Within LDA, Y8ON3 (#21) (remark: doubtful: it includes the strain energy of another functional's geometry) is found to have a formation energy referenced to the I41/amd phases of Y2O and Y2N of -11.12 meV atom⁻¹.